Calculated properties

Task: estimate the DFT-PBEsol result for CsO2Cl (No. 15).
Answer: mean NN distance 1.929 angstrom and Cs-site bond length averaged over the 6 nearest neighbours 3.075 angstrom

Task: estimate the DFT-PBEsol result for Nb2Se5 (No. 12).
Answer: mean NN distance 2.387 angstrom, a 15.04 angstrom, angle between the a and c axes of the conventional cell 90.26 ° and average Se-site bond length (first coordination sphere) 2.502 angstrom

Q: What does DFT-r2SCAN give for Hf2Sn (No. 139) (on the lattice of Ti2Sn)?
A: The mean NN distance is 2.871 angstrom and the Hf-site bond length averaged over the 14 nearest neighbours is 3.073 angstrom.

Q: What does DFT-r2SCAN give for MgRhZn (No. 38) (+3% biaxial strain in the (100) plane, other dimensions held)?
A: The mean NN distance is 2.698 angstrom, the shortest bond length from Zn to its first coordination sphere is 2.687 angstrom and the maximum distance from Zn to its first-shell neighbors is 3.187 angstrom.

Task: estimate the DFT-r2SCAN result for NbIrPb (No. 216) (on the lattice of NbIrSn).
Answer: mean NN distance 2.687 angstrom and Pb-site bond length averaged over the 4 nearest neighbours 2.687 angstrom

Task: estimate the DFT-r2SCAN result for GeCO2Cl (No. 12) (on the lattice of PbCO2Cl).
Answer: mean NN distance 1.629 angstrom and Ge-site bond length averaged over the 4 nearest neighbours 2.327 angstrom

Task: estimate the DFT-r2SCAN result for scheelite-type LuVO4 (+4.5% shear strain between [100] and [001]).
Answer: mean NN distance 1.814 angstrom, shortest bond length from V to its first coordination sphere 1.719 angstrom and maximum distance from V to its first-shell neighbors 1.731 angstrom

Q: What does DFT-PBEsol give for SrIr2O6 (No. 162) (+1.8% shear strain between [11-20] and [1-100])?
A: The mean NN distance is 2.011 angstrom, the shortest bond length from Ir to its first coordination sphere is 1.946 angstrom and the maximum distance from Ir to its first-shell neighbors is 1.953 angstrom.